Calculated properties

Compound & Symmetry & Functional & Volume per atom [Å3/atom] \\
\hline
Mg5ZnO6 & P4/mmm & rigid-ion Morse (force field) & 9 \\